DFT results

Crystal, Method, Areal energy density of the interface [J m-2]
ZnO (0001) contacted by LaCu2, r2SCAN, -3.65
SiGe (100) contacted by ScRh, r2SCAN, 0.47
4H-SiC (000-1) contacted by Ti5Sn3, r2SCAN, 1.40
ZnO (10-10) contacted by WGe2, r2SCAN, 1.62
Ni2B on β-Ga2O3(001), r2SCAN, 1.95
SiGe (110) contacted by YPb3, r2SCAN, 0.24
ZrGa on InGaP2(001), r2SCAN, -0.54
Si (111) contacted by AgZn, r2SCAN, 0.84
AlGaN2 (10-10) contacted by TiNi, r2SCAN, -0.42
O-terminated diamond (111) contacted by V, r2SCAN, -6.46
H-terminated diamond (110) contacted by NbC, r2SCAN, 1.16
CdS (000-1) contacted by VB2, r2SCAN, 0.69
"Si (111) contacted by La5Si3, with Se segregated at the interface", r2SCAN, -0.82
Cd2SeTe (001) contacted by Ti, r2SCAN, -0.76
AlN (10-10) contacted by RhSi, r2SCAN, 2.08
"Si (111) contacted by MoSi2, with Be segregated at the interface", r2SCAN, 1.73
3C-SiC (100) contacted by W, r2SCAN, 2.38
GaN (0001) contacted by TiTe, r2SCAN, -0.93
In2AsP (110) contacted by TiNi3, r2SCAN, 1.06
SiGe (100) contacted by ZrAg, r2SCAN, -1.19
ZnO (10-10) contacted by PdH, r2SCAN, 0.69
InAs (100) contacted by α-FeSi2, r2SCAN, 1.97
3C-SiC (100) contacted by Pd2Si, r2SCAN, 1.59
AlAs (001) contacted by AuCu, r2SCAN, 0.65
6H-SiC (0001) contacted by Lu5Si3, r2SCAN, 1.50
Si (111) contacted by VPd2, r2SCAN, -1.46
Ge (111) contacted by CoSi, r2SCAN, 1.55
AlP (001) contacted by Mg2Au, r2SCAN, 0.69
α-Ga2O3 (0001) contacted by RuZn3, r2SCAN, 0.60
GaN (000-1) contacted by ZrGe2, r2SCAN, 1.00
InAlAs2 (001) contacted by TiGe2, r2SCAN, 1.02
CdSe (0001) contacted by W, r2SCAN, 1.81